Simulation summary

Ra8Sb4O17 (space group Cm) | derived from DFT (r²SCAN) | band gap of the r2SCAN run from which G0W0 starts 2.44 eV
Tl4SeI2 (space group Cmce), start: r²SCAN | derived from DFT (r²SCAN) | band gap of the r2SCAN run from which G0W0 starts 1.04 eV
Mg4HgO5 (space group C2/m) | derived from DFT (r²SCAN) | band gap of the r2SCAN run from which G0W0 starts 1.95 eV